Formula; Space group; Method; Result
LiTaS3; R3c; r2SCAN meta-GGA; lowest optical phonon frequency at Γ (imaginary shown as negative) 62.66 cm^-1
Zn2Cd3STe4; Cm, #8; vdW-DF3-opt2; average electron effective mass 0.06 m_0